rigid-ion Morse (force field) gives β-Al2TiO5 [Cmcm] (+1% uniaxial strain along [001]) (remark: doubtful: it relaxed to a cell whose proportions differ from the given one's by over 8%) an energy difference ΔE with respect to the unstrained lattice of 0.519 meV atom⁻¹ and a uniaxial stress (tension positive) of 1.581 GPa. r2SCAN meta-GGA predicts that BaCo₂C₂ [I4/mmm, tetragonal] (remark: without LO-TO splitting) has an ω_max(Γ) of 626 cm⁻¹. r2SCAN+SOC predicts that ScAlSi [I4₁md, tetragonal] has a formation energy per atom of -0.47 eV/atom. ωB97X gives Mg₂Cd₂HgTe₅ [Imm2, orthorhombic] ((100)-plane biaxial strain: -0.8%) (remark: doubtful: the k-mesh, or the interpolation on it, may be too coarse) a calculated energy band gap of 6.15 eV. vdW-DF3-opt2 predicts that Zn₄S₃Te [R3m, rhombohedral] (-3% [0001] uniaxial strain) has an energy difference ΔE with respect to the unstrained lattice of 6.556 meV atom⁻¹ and a uniaxial stress (tension positive) of -3.194 GPa. SevenNet-l3i5 (machine-learned potential) gives AgAuCuZn [Pmmm, orthorhombic] a Hill-averaged shear modulus GH of 19.33 GPa, an isotropic Young's modulus in the Voigt–Reuss–Hill (VRH) scheme of 54.90 GPa, a Poisson's ratio (Voigt–Reuss–Hill average) of 0.420, a longitudinal wave speed cL in a polycrystal of 3.483 km/s, an aggregate shear-wave velocity VS of 1.293 km/s and a Debye temperature derived from elastic moduli of 175.0 K. r2SCAN+rVV10 gives InCrO₂ [R-3m, rhombohedral] a magnetic moment per atom of 0.75 μB per atom. DFT (PBEsol) predicts that Ag3PdNi [P2/m] (at 8 GPa) (remark: doubtful) has a spin polarization near the Fermi level of -9.26 % and a maximum site-projected spin moment of 0.113 μB.